DFT results

Crystal, Symmetry, Case, Theory, Remark, Result
Cu1 O6 Ta1 V1, P-1, P-1 order with 67% unlike pairs, HSE06 hybrid DFT, not the ground state; doubtful: it includes the strain energy of another functional's geometry, energy relative to the P1 order -10.75 meV/atom
Al5 Co1 Ni4, P3m1, at 4 GPa, r2SCAN meta-GGA, -, calculated band gap 0.0 eV